compound & symmetry & system & functional & remark & result \\
\hline
LiNbO3-type LiO3Ta & - & magnesium on the lithium site, 1 in 8 & DFT (r2SCAN) & - & substitution energy 0.48 eV \\
CdZn2SSe2 & Cm & (010) surface, 8.1 Å film & DFT (PBE) & - & mean distance to the closest neighbouring atom 2.394 angstrom; separation of the film's two opposite outermost atomic planes 6.691 angstrom; shortest interatomic distance 2.284 angstrom \\
C3Hf2Zr & P-3m1 & tantalum on the zirconium site, 1 in 4 & DFT (PBE) & - & DOS within ~0.4 eV of EF 0.166 states/eV per atom \\
ordered In0.5Ga0.5As0.5Sb0.5 & P3m1 & (11-20)-oriented surface, 10.7 Å film & DFT (r2SCAN) & doubtful: it includes the strain energy of another functional's geometry & surface formation energy 0.48 J/m2 \\
half-Heusler CoSbTi & F-43m & (110)-oriented surface, 10.4 Å film & DFT (r2SCAN) & - & calculated band gap 0.30 eV \\
BeCl2 & P-3m1 & - & DFT (LDA) & - & calculated smallest valence-to-conduction band gap at the same k-point 6.061 eV \\
Fe3Sn & P63/mmc & Al substituting for Sn, 1 in 6 & MACE-MPA-0 (machine-learned potential) & - & substitution energy -0.70 eV \\
PdMg3 & Pm-3m & (111) surface, 4.8 Å film & DFT (PBEsol) & - & surface formation energy 0.92 J/m2 \\